First-principles data

At the DFT (LDA) level, a (10-10)-oriented surface of Mg6MnGa2 intermetallic [P-62m] (13.9 Å film) (remark: not the ground state) shows a net magnetic moment μ of 0.4 Bohr magnetons per atom.

At the DFT (PBEsol) level, a (11-20)-oriented surface of CoCu3 intermetallic [P-6m2] (5.0 Å film) shows a net magnetic moment μ of 0.4 Bohr magnetons per atom.

According to HSE12, Co2Pt3Cu intermetallic [P4/mmm] has a net magnetic moment μ of 0.9 Bohr magnetons per atom.

At the hybrid DFT (HSE06) level, Co5RuGe2Si [Amm2] (remark: doubtful: it relaxed to a cell whose proportions differ from the given one's by over 8%) shows a net magnetic moment μ of 0.9 Bohr magnetons per atom.

At the DFT (PBEsol) level, YCr2O6 (yttrium chromium oxide) [P-31m] shows a net magnetic moment μ of 0.3 Bohr magnetons per atom.

According to optB86b-vdW, the (110) surface of Ni3Fe [P4/mmm] (7.0 Å film) has a net magnetic moment μ of 1.2 Bohr magnetons per atom.

According to r2SCAN+rVV10, Ir4Co5 intermetallic [I4/mmm] has a net magnetic moment μ of 1.1 Bohr magnetons per atom.

At the HISS level, a (11-20)-oriented surface of IrCo2 intermetallic [P-6m2] (6.5 Å film) (remark: not the ground state; doubtful: the run may have ended in a false, metastable or unconverged electronic or spin state) shows a net magnetic moment μ of 1.6 Bohr magnetons per atom.

At the HSE12s level, Co2PtNi intermetallic [I4/mmm] shows a net magnetic moment μ of 1.4 Bohr magnetons per atom.

According to r2SCAN+rVV10, a (110)-oriented surface of FeNiZn2 intermetallic [P4/mmm] (7.4 Å film) has a net magnetic moment μ of 0.6 Bohr magnetons per atom.

According to DFT (PBEsol), a (110)-oriented surface of CoNiGeSi [Pmm2] (8.9 Å film) (remark: doubtful: the cells may differ in a second way, such as a distortion that only some of them made, so their differences needn't come from the stated change) has a net magnetic moment μ of 0.0 Bohr magnetons per atom.

At the hybrid DFT (HSE06) level, a (010)-oriented surface of Cr2Ag2SbS6 [C2/m] (5.4 Å film) shows a net magnetic moment μ of 0.5 Bohr magnetons per atom.

According to r2SCAN+rVV10, a (100)-oriented surface of tetragonal Sr2CoOsO6 (5.5 Å film) has a net magnetic moment μ of 0.5 Bohr magnetons per atom.

According to HISS, a (001) thin film of Co2PtNi2 intermetallic (about 8 Å thick ({110} on the underlying tetragonal axes), with Fe for the outermost Co) has a net magnetic moment μ of 1.6 Bohr magnetons per atom.

According to DFT (LDA), a (101)-oriented surface of BaSr2Fe2O6 (barium strontium iron oxide) [I4/mmm] (7.6 Å film) (remark: not the ground state) has a net magnetic moment μ of 0.8 Bohr magnetons per atom.

At the DFT (r2SCAN) level, the (010) surface of Gd2Si2O7 [P21/c] (16.5 Å film) shows a net magnetic moment μ of 1.3 Bohr magnetons per atom.